DFT results

At the mBEEF level, Ba2SrAu3O6 [No. 12] shows an average volume per atom of 23 Å^3/atom.

At the PET-OMAD-S+D3(BJ) (machine-learned potential) level, SnHfO3 [No. 160] shows an average volume per atom of 14 Å^3/atom.